Computed values

Ge5Si (space group P-62m), (10-10) facet, H-capped slab of thickness 11.9 Å by TM (remark: doubtful: it includes the strain energy of another functional's geometry) => E_surf with the bulk solid and H2 molecules as reference states 0.344 J m-2
Mn2Al3Cd9 (space group C2) by r²SCAN => mass density 7.073 g/cc, average nearest-neighbour interatomic distance 2.768 angstrom, lattice parameter a 7.094 angstrom, b-axis lattice constant 8.296 angstrom, c 9.612 angstrom, interaxial angle β in the conventional cell 93.40 degrees
Sn4Mo3ReW4 (space group Amm2) by HSE => theoretical E_g 0.00 eV
Zr2ZnSi (space group Amm2), (010) surface, 3.8 Å film by PET-OMat-S (machine-learned potential) => surface energy per unit area 1.93 J m-2
NiGeP3 (space group Cc) by GGA-PBEsol => N(E) within ~0.2 eV of E_F 0.304 states/eV per atom, Voigt–Reuss–Hill shear modulus 62.50 GPa, Young's modulus (Voigt–Reuss–Hill average) 159.1 GPa, Hill-averaged Poisson ratio 0.273, aggregate compressional wave velocity V_P 6.492 km s⁻¹, polycrystalline transverse sound velocity 3.627 km s⁻¹
PdSr3Ba2 (space group Immm), (100) facet, t_film = 6.6 Å by r²SCAN => theoretical E_g 0.00 eV
CuMgCa (space group Pbcm) by MACE-MPA-0 (machine-learned potential) => ΔE_f -0.13 eV per atom
In6Pt4Ba (space group I-42m), (001) facet, t_film = 5.0 Å by r²SCAN => average nearest-neighbour interatomic distance 2.729 angstrom, z_max − z_min of the slab's atomic positions 4.232 angstrom, minimum nearest-neighbour distance 2.666 angstrom
WFe3 (space group Pm-3m) by PBEsol+DMFT => highest long-lived on-site d-electron moment in the paramagnetic (PM) phase 0.511 Bohr magnetons, largest instantaneous d-shell magnetic moment 1.833 Bohr magnetons, quasi-particle mass in units of the bare band mass 1.722
ordered FeSbSe0.5S0.5 (space group P-1) by MACE-MPA-0 (machine-learned potential) => incompressibility 115 GPa
CaCuW2O8 (space group P-1), neutral H interstitial, 36-atom cell by r²SCAN => theoretical gap between the highest occupied and lowest unoccupied levels 0.000 eV
Al3C (space group R-3m) by HSEsol => N(E) within ~0.4 eV of E_F 0.213 states/eV per atom
ordered Ga0.2Al0.8P0.4As0.6 (space group R3m), Cd substituting for Ga, site fraction 1/4 by DFT-LDA (remark: doubtful: the moment doesn't fit the electron count, so bands are partly filled on this k-mesh) => cell spin magnetic moment 0.551 Bohr magnetons, highest spin magnetic moment among all atomic sites 0.069 Bohr magnetons
RhTi2 (space group Cmcm), (001) facet, t_film = 4.3 Å by GGA-PBEsol => N(E) within ~0.2 eV of E_F 1.386 states/eV per atom
Mo5Nb4Ti (space group P4/mmm), (101) facet, t_film = 12.5 Å by r²SCAN => N(E) within ~0.2 eV of E_F 0.839 states/eV per atom
Sn3Sc5 (space group P63/mcm) by r2SCAN+rVV10 => N(E) within ~0.4 eV of E_F 0.660 states/eV per atom